* Cd2O6SbY (space group No. 146), Sn_Sb center, sublattice concentration 1/4: LDA (remark: doubtful: it includes the strain energy of another functional's geometry) ΔE_sub 1.06 eV